Computed values

- low-density a-InGaZnO4 model with ρ = 5.24 g·cm⁻³, O atom (bonded to 2 In and 1 Ga; 2.86 Å from the defect) at an O vacancy holding one H (charge +1; as H on metal; the missing O was bonded to 2 In and 1 Ga; nearest metals In at 2.0 Å, Ga at 2.0 Å, In at 2.1 Å, Ga at 3.0 Å and In at 3.5 Å): LAK on r2SCAN geometries (remark: such values missed their lab check; a learned potential made the glass) C_Q(¹⁷O) 3.07 MHz